DFT results

Task: estimate the r²SCAN ΔSCF on r²SCAN+rVV10 geometries result for an N atom (in C7H14HfN3; bonded to 2 C and Hf; accepting an H bond from O) of the adsorbed product of the step O-Hf(C5H5)(NMe2)2* + N2H4 → O-Hf(C5H5)(NMe2)(NHNH2)* + HNMe2 (earlier: HfCp(NMe2)3 binds at O-H and loses NMe2 as HNMe2) on (101) face of alpha-cristobalite SiO2 carrying 4.9 hydroxyls per square nanometre as single silanols (coverage 0.61 per nm²) (remark: its lab check passed, but had no case like this; the product may have lower forms).
Answer: EB(N 1s) (adsorbate-free surface E_vac = 0, calibrated to one experimental line) 403.56 eV

Q: What does PBEsol on HSE06 geometries give for the tantalum–nitrogen complex (Ta_Hf–N_i) in monoclinic hafnium(IV) oxide (P2_1/c) (charge -3, spin 1/2, about C1 symmetry, nucleus: Hf with 7 O at 2.06 to 2.20 Å, 3.38 Å from the atom with the most spin)?
A: The net spin within the atom's Voronoi cell is 0.024 electrons.

Task: estimate the HISS result for a sodium dopant on an indium site (NaIn) in bixbyite diindium trioxide (on the In site with 6 O neighbours at a mean 2.19 Å, net spin 1 μB at charge +1 and 0 μB at charge 0) (remark: the same atoms are lower as another defect).
Answer: mass-weighted displacement ΔQ between charge states +1 and 0 3.22 amu^½ Å and largest single-atom relaxation between charge states +1 and 0 0.21 Å

Task: estimate the DD-PBE0 on HSE06 geometries result for the lithium–hydrogen complex (Li_Ga–H_i) in hexagonal gallium mononitride (charge +1, spin 1, about Cs symmetry, nucleus: Li with 4 N at 1.91 to 2.25 Å, 1 H at 2.01 Å and 3 Ga at 2.55 to 2.59 Å, part of the defect, 2.05 Å from the atom with the most spin).
Answer: isotropic hyperfine constant a(⁷Li) 4.35 MHz, anisotropic ⁷Li hyperfine constant b (A∥ = a + 2b) 2.06 MHz, ⁷Li quadrupolar coupling constant CQ 0.24 MHz and net spin within the atom's Voronoi cell 0.066 electrons

Q: What does rev-vdW-DF2 give for the reaction N2O* → NO* + N* on Mo(110) precovered with 10.7 CO per nm² (1.12 nm² cell) (remark: this method missed its lab check on clean surfaces' barriers; an adsorbed state may be short-lived; the barrier may be too high, as the path starts above the reactants' lowest state)?
A: The intrinsic activation energy of the surface step, from the adsorbed reactant is 0.60 eV.

Task: estimate the rev-vdW-DF2 result for Al(CH3)I2 adsorbed on Al/Cu-terminated η2-CuAl(001) (axes b < c < a) (remark: this method missed its lab check on binding energies).
Answer: harmonic Gibbs free energy of adsorption at 10 Pa and 200 °C -0.91 eV, harmonic Gibbs free energy of adsorption at 10 Pa and 300 °C -0.63 eV and harmonic Gibbs free energy of adsorption at 10 Pa and 400 °C -0.36 eV

Task: estimate the harmonic transition-state theory on rev-vdW-DF2 result for O2* → 2 O* on Rh(111) with 1.9 nm⁻² of preadsorbed MeCp (1.57 nm² cell) (remark: this method missed its lab check on clean surfaces' barriers).
Answer: 200 °C forward rate constant, log10(k/s⁻¹) 12.5, 300 °C forward rate constant, log10(k/s⁻¹) 12.6, 400 °C forward rate constant, log10(k/s⁻¹) 12.7 and log10 kb (s⁻¹ per site, unit coverages) at 300 °C -9.1

Q: What does r²SCAN molecular dynamics give for the O recoil in indium gallium zinc oxide (layered, Ga/Zn-ordered structure, axes b < a < c, bonded to 1 Ga and 3 In, 182-atom cell at 0 K, kicked along [1 -0.25 -0.31], 65° from pointing at a bonded neighbour, on a line that passes 0.7 Å from the O atom 4.5 Å ahead)?
A: The max. PKA displacement (E_PKA = 11.9 eV) is 2.88 Å and the max. PKA displacement (E_PKA = 14.3 eV) is 4.13 Å.

Task: estimate the r²SCAN+rVV10 result for the etch step (*Ge)(*GeH)2GeBr + HBr(g) → (*Ge)(*GeH)GeBr2 + *GeH2 (HBr breaking the Ge-Ge chain bond) on (110) surface of germanium with every outermost atom terminated by a single hydrogen atom (1.36 nm² cell).
Answer: Δμ⊥ per cell (outward positive, post-step minus pre-step surface, any gas product gone) -0.16 e Å

Task: estimate the r²SCAN+rVV10 result for the band of the O-H stretch of weakly hydrogen-bonded OH bonded to Al (4 modes per cell) at the reacting site before the step O-H* + HfCl4 → O-HfCl3* + HCl on AlN(10-10) surface with each top-layer Al capped by one OH and each top-layer N by one H (0.9 nm² cell) (remark: rough for a hydrogen-bonded group).
Answer: anharmonicity-corrected wavenumber (Morse model) 3559 cm-1

Q: What does PBEsol ΔSCF on r²SCAN+rVV10 geometries give for a surface Zn atom (bonded to 3 O, and to N of the adsorbate; 0.1 Å above the adsorbate-free surface's top heavy atom; one of 2 alike) beside the adsorbed product of the step Zr(NMe2)4 → Zr(NMe2)3* + NMe2* on bare wurtzite ZnO(10-10) (coverage 0.75 per nm²) (remark: its lab check passed, but had no case like this; the product may have lower forms)?
A: The EB(Zn 2p3/2) − EB(substrate Zn 2p3/2) is -0.02 eV.

Q: What does harmonic transition-state theory on optB88-vdW//rev-vdW-DF2 give for the reaction CH3OH* → CH3* + OH* on Ru(0001) precovered with 1.9 (MeCp) per nm² (1.59 nm² cell) (remark: the same calculation in rev-vdW-DF2 missed its lab check on clean surfaces' barriers)?
A: The 200 °C forward rate constant, log10(k/s⁻¹) is -0.6, the 300 °C forward rate constant, log10(k/s⁻¹) is 1.8, the 400 °C forward rate constant, log10(k/s⁻¹) is 3.6, the log10 kb (s⁻¹ per site, unit coverages) at 300 °C is -6.2 and the log10(sr) at 300 °C, with sr the reactive sticking coefficient without blocking by the layer is -8.9.